reaction RhCp(CO)2* → Rh(cyclo[CCHCHCHCH])(CO)2* + H* on Rh(111) precovered with 5.7 NH per nm², in-plane cell area 1.57 nm² by optB88-vdW//rev-vdW-DF2 (remark: the same calculation in rev-vdW-DF2 missed its lab check on clean surfaces' barriers) → activation energy from the adsorbed reactant 1.42 eV, transition-state energy relative to the gas-phase reactant -1.07 eV, change in transition-state energy from the clean surface, with both energies relative to the gas 1.36 eV
free-standing (100) slab of polar orthorhombic (Pca21) ZrO₂ with 6 cation layers, polar axis c, 1×2 cell, bare, doped with 1 Al for Zr and 1 interstitial H per 51 Å² cell, dopants in the outermost cation layer by r2SCAN+rVV10 (remark: this method missed its lab check; the doped film is only metastable; the doped film is only metastable with the dopants in the middle) → dopant segregation energy referenced to the central layers of the film (negative values favour segregation) -1.577 eV per Al
InGaZnO4 (P2/m), Sn on In's site next to a vacancy of Zn, Ga and Zn ordered in rows, charge 0, spin 1/2, on the In site with 6 O at a mean 2.19 Å, about C1 symmetry, nucleus: O with 2 Ga at 1.87 to 2.17 Å and 2 Zn at 2.00 to 2.02 Å, 2.53 Å from the atom with the most spin by HSE (remark: this charge is never the stable one) → ¹⁷O A_iso -12.6 MHz, anisotropic part b of the ¹⁷O hyperfine interaction (A∥ = a_iso + 2b) -13.9 MHz, CQ(¹⁷O) -2.80 MHz, asymmetry parameter η 0.19, spin density integrated over the atom's Voronoi cell 0.076 electrons, PAW-sphere s spin population of the atom 0.002 electrons
gas-phase dissociative electron attachment e⁻ + CoCl2(SMe2) → CoCl2⁻ + Me2S by r2SCAN-D4//ωB97X-D3(BJ) (remark: not checked against measurements) → thermodynamic energy threshold E_thr at 0 K -1.44 eV
rutile-structured TiO₂ with Ti-site Ge substitution (1 in 8 f.u.), (101)-oriented film, in-plane lattice fixed to that of MoO₂, space group P1, axes as in undistorted rutile by GGA-PBEsol (remark: the same calculation in r2SCAN+rVV10 missed its lab check; the cell is polar, so this may be a frozen ferroelectric's response; r2SCAN+rVV10 missed a lab check of how strain shifts anatase's soft mode; undoped rutile TiO2 comes out much too soft) → soft-mode frequency along the a axis 83 1/cm, soft-mode frequency ωs in the b direction 101 1/cm, soft-mode frequency ωs in the c direction 110 1/cm, soft-mode fraction of the ionic dielectric constant along a 0.37, soft-mode fraction of the ionic dielectric tensor component ε_ion,bb 0.47, relative contribution of the soft mode to the lattice dielectric constant along c 0.46
C6* chain formation from the C6* ring on silicon-terminated CoSi₂(111), chain-C6: a chain of bare carbon atoms, ring-C6: a ring of bare carbon atoms by r2SCAN+rVV10//rev-vdW-DF2 (remark: the same calculation in rev-vdW-DF2 missed its lab check) → activation energy from the adsorbed reactant 0.51 eV
the reaction MoF6* → MoF5* + F* on Mo/N-terminated β-Mo2N(001) by harmonic transition-state theory on RPBE//rev-vdW-DF2 (remark: the barrier may be too low, as DFT didn't follow the whole path) → log10 of the forward rate constant in s⁻¹ at 200 °C 7.7, log10 of the forward rate constant in s⁻¹ at 300 °C 8.5, log10 of the forward rate constant in s⁻¹ at 400 °C 9.0, log10 of the reverse rate constant in s⁻¹ at 300 °C, per site at unit coverages -9.4, log10 of the reaction probability per incident gas molecule at 300 °C 0.0
wurtzite-structure AlN with 8.33% of its cation sites occupied by In, (0001) film, +1% biaxial strain, one Al₄₄In₄N₄₈ SQS by r²SCAN (remark: not checked against measurements) → static k value perpendicular to the c-axis at fixed strain 8.29, static dielectric constant parallel to c at constant strain, ε∥^S 9.68
alpha-quartz SiO2 (P3221), interstitial Fe, charge +1, spin 3/2, about C2 symmetry, nucleus: Si with 4 O at 1.60 to 1.65 Å, 3.25 Å from the atom with the most spin, mean of 2 alike by DD-PBE0 on HSE06 geometries (remark: the isotropic part lacks core polarization) → ²⁹Si a_iso -0.08 MHz, ²⁹Si anisotropic hyperfine parameter b (with A∥ = a + 2b) -0.44 MHz
bixbyite indium oxide, As-for-O substitution, charge state +1, off-center As, free-carrier scattering neglected, defect concentration 1×10²⁰ cm⁻³ by PBEsol (partly with r2SCAN force constants) + T-matrix and Boltzmann transport (remark: the same calculation in r2SCAN missed its lab check on dopants that give free carriers) → κL (300 K, defect mass perturbation only) 12.5 W/(m K)
clean (110) surface of RuAl, I atom (bonded to Ti, and to 2 Ru of the surface; one of 3 alike) of intact adsorbed TiI4, θ = 1.00 nm⁻² by PBEsol ΔSCF on r2SCAN+rVV10 geometries (remark: its lab check passed, but had no case like this; partly dissociated, with a bond stretched by over 18%; at best metastable, as a reacted form is lower) → I 3d5/2 core-level binding energy relative to EF (calibrated against one experimental peak) 620.02 eV
the reaction CH3C(CH)CC(CH2)CH3* → CH3C(CH)CC(CH)CH3* + H* on Ru(10-11) by optB88-vdW//rev-vdW-DF2 (remark: the same calculation in rev-vdW-DF2 missed its lab check) → activation energy from the adsorbed reactant 0.46 eV